Calculated properties

LAK predicts that Co3Si2 (P-6m2) (on the lattice of Ru3Si2) has a total magnetic moment per atom of 0.95 Bohr magnetons per atom.
DFT (PBE) predicts that ordered Ba0.5Ca0.5HfO3 (No. 123) (at 3 GPa) has a cell parameter a of 5.861 angstrom, a unit-cell edge length c of 4.139 angstrom, a density ρ of 7.363 g/cm³, a mean nearest-neighbor separation of 2.240 angstrom and an average distance from the Ba site to its 12 nearest neighbors of 2.947 angstrom.
DFT-LDA gives beta-InSe a mean atomic volume of 27.9 A^3/atom.
MACE-MPA-0 (machine-learned potential) gives Al2Co (No. 139) a bulk modulus of 156 GPa.
DFT (PBEsol) predicts that HfZr2NbO8 (No. 115) (-1% biaxial strain in the (110) plane) has a mean atomic volume of 10.7 A^3/atom.
DFT (PBEsol) gives Gd2CuO4 (No. 139) (-1% uniaxial strain along [110]) (remark: doubtful) an electronic density of states near the Fermi level (within about 0.2 eV) of 0.107 states/eV per atom and a spin polarization near the Fermi level of 9.63 %.
DFT-LDA predicts that WTiO4 (No. 119) (+2.4% shear strain between [100] and [001]) has an electronic density of states near the Fermi level (within about 0.2 eV) of 0.328 states/eV per atom.
SevenNet-l3i5 (machine-learned potential) gives HfZrCN (No. 160) (-3% biaxial strain in the (0001) plane) a mean atomic volume of 12.0 A^3/atom.